According to HSE06, K3Pr2ErTe6 [C2/m] (remark: 4f levels left out) has a calculated energy gap of 1.89 eV. At the r2SCAN level, ZnBeS2 [P-4m2, #115] shows a bandgap pressure coefficient α_P of -28.7 meV/GPa, a calculated derivative of the band gap with respect to ln V of 2.51 eV, a calculated volume deformation potential of the minimum direct band gap of 1.63 eV and a B of 87.4 GPa. According to r2SCAN, Cs2ZnPdF6 [Fm-3m] has a modulus of the zinc nuclear quadrupole coupling e²Qq/h of 0.377 MHz, a maximum zinc nuclear quadrupole resonance (NQR) frequency of 0.113 MHz, a V_zz at the F nucleus of 13.0 ×10²¹ V/m² and an EFG asymmetry (F) of 0.00. At the r2SCAN+U level, BaYZn3CoO7 [Cmc2_1, #36] shows a heat of formation of -2.26 eV atom⁻¹. According to r2SCAN, Zr11Rh4In9 [Cmmm] has a N(E_F) of 0.47 per eV per atom. At the r2SCAN level, Ca2Mg2Pd15 [R-3m, #166] shows a ρλ figure of merit along the worst transport axis of 15.4 ×10⁻¹⁶ Ω m². According to r2SCAN + SOC, YCr2C2 [Fddd, #70] has a Cr orbital moment for magnetization along the b axis of -0.011 μ_B and a local orbital moment on Cr for spin quantisation along the c axis of -0.013 μ_B. According to r2SCAN, ScPdAg [Cmcm] has a scandium 3d density of states at the Fermi energy per eV per scandium atom of 0.81, a palladium 4d density of states at the Fermi energy per eV per palladium atom of 0.11 and a silver 4d density of states at the Fermi energy per eV per silver atom of 0.039. According to r2SCAN, TaVSb4 [Cm, #8] has an elastic constant C46 of 7.7 GPa. According to r2SCAN+U+rVV10, FePdBr4 [I-4, #82] has a calculated minimum direct band gap of 1.56 eV. At the r2SCAN level, Ta4GeC2S [P-6m2, #187] shows a heat of formation of -0.67 eV atom⁻¹. According to HSE06, CuNO3 [R-3c, #167] has a calculated energy gap of 1.58 eV.